At the r2SCAN+rVV10 level, a surface O atom (bonded to 2 Al; 2.7 Å below the adsorbate-free surface's top heavy atom) beside reacted OH (turned into H2O (with H from the slab, on Al)) on a-Al2O3 with OH coverage of 7.2 nm⁻² (θ = 0.90 nm⁻²) (remark: one small patch, and a learned potential made the glass; the surface is metastable, as it has a lower form; other products may be lower) shows a shortest bond length O-Al of 1.86 Å and a longest bond length O-Al of 1.89 Å.